Calculated properties

Co2GeSi [P21/c] / GGA-PBE / avg. 1NN shell distance (Co site): 2.463 angstrom